Simulation summary

r2SCAN+D3(BJ) run on HfZrTaSe6 (Cm), at the lattice parameters of HfZrTaS6 finished: DOS near EF (about ±0.2 eV) = 0.281 states/eV per atom, Hill-averaged shear modulus GH = 45.78 GPa, polycrystalline Young's modulus (Hill) = 113.9 GPa, ν (Hill average) = 0.244
PBEsol+DMFT run on TiFe4Ir (F-43m), -1.2% uniaxial deformation along [001] finished: largest paramagnetic-state d-shell local moment at long times = 1.098 μB, largest unscreened (instantaneous) d-shell local moment = 2.045 μB, m*/m_band = 2.491
PBEsol run on MgAl10O16 (R3m), -0.8% uniaxial deformation along [1-100] finished: E_strained − E_unstrained = 0.642 meV atom⁻¹, uniaxial stress (+ tensile, − compressive) = -2.470 GPa
r2SCAN run on TaMoNi12Ga2 (I4/mmm) finished: atomic volume = 11.4 A^3/atom
LDA run on Pb3Se4 (Pbam) finished: calculated band gap Eg = 0.00 eV
PBEsol run on Sr2Ni3Sb4 (P-4m2) finished: atomic volume = 22.5 A^3/atom
r2SCAN run on Ti4ZnRh (P4/nmm), at 4 GPa finished: atomic volume = 15.3 A^3/atom
PBEsol run on Cs4K2SbP (P-6m2), +1% uniaxial strain along [0001] finished: atomic volume = 44.7 A^3/atom
LDA run on AgAlS2 (R3m) finished: onset of the high-absorption region (α ≥ 10/μm) = 2.609 eV, reflectivity R(λ = 589 nm) = 28.83 %, refractive index at 589 nm = 3.314, extinction coefficient at 589 nm = 0.122, refractive index at 193 nm = 2.450, extinction coefficient at 193 nm = 1.984; vs experimental value: AgAlS2 (chalcopyrite, I-42d): refractive index 2.3
r2SCAN run on TaNbAs2 (P3m1) finished: DOS near EF (about ±0.2 eV) = 1.236 states/eV per atom
r2SCAN run on ScAgHfS4 (Imma), -2% uniaxial deformation along [010] finished: atomic volume = 21.7 A^3/atom
PBEsol run on K2CdSiSe4 (I-42m) finished: formation energy per atom = -0.72 eV per atom
HSE03 run on ZrSnTeS2Se (Cm) finished: calculated band gap Eg = 0.00 eV
AM05 run on PdCrO4 (Cmmm), 120° magnetic spiral finished: net magnetic moment μ = 0.00 Bohr magnetons per atom
EAM (force field) run on Ti3Mo5 (P4/mmm), -2.4% biaxial strain in the (110) plane finished: atomic volume = 15.7 A^3/atom
AM05 run on HgSnSTe (P2/m), on the lattice of PbSnSTe finished: DOS near EF (about ±0.2 eV) = 0.311 states/eV per atom
PBEsol run on cubic Laves phase UIr2 finished: mass density = 20.15 g cm⁻³, ⟨dNN⟩ = 2.779 Å, lattice parameter a = 7.431 Å, average distance from the Ir site to its 6 nearest neighbors = 2.627 Å; vs experimental value: density 19.62 g/cm³ (MgCu2 type (C15), 293 K, X-ray powder diffraction), a = 7.509 Å (MgCu2 type (C15), 293 K, X-ray powder diffraction)
r2SCAN+rVV10 run on TiMo3Se2Te6 (P3m1), biaxial ε∥ = -1.5%, (0001) plane finished: lattice parameter a = 3.479 Å, length of lattice vector c = 27.91 Å, mass density = 7.148 g cm⁻³, ⟨dNN⟩ = 2.660 Å, shortest Ti–neighbor distance in the first coordination shell = 2.520 Å, longest Ti–X distance (X = first-shell neighbor) = 2.775 Å
PET-OMAD-S (machine-learned potential) run on PtIrGeSi (Pm), biaxial ε∥ = +0.75%, (010) plane finished: atomic volume = 15.2 A^3/atom
r2SCAN+SOC run on Ta2Si (I4/mcm), +2.4% uniaxial strain along [110] finished: atomic volume = 16.2 A^3/atom
r2SCAN+D3(BJ) run on WSBr4 (P-1), at the lattice parameters of WSCl4 (remark: doubtful) finished: electron effective mass = 1.97 m_e
HSE06 run on CaInZnSi2 (I-4m2) finished: softest optical mode frequency at q = 0 (negative if unstable) = 74.50 cm^-1
optPBE-vdW run on In2Ga2PSb3 (P3m1) finished: atomic volume = 31.3 A^3/atom
r2SCAN+D3(BJ)-ATM run on Ca6SO2I6 (P-31m) finished: softest optical mode frequency at q = 0 (negative if unstable) = 26.60 cm^-1, ε∞ (isotropic average) = 4.085, directionally averaged long-wavelength refractive index = 2.021, ne − no = -0.071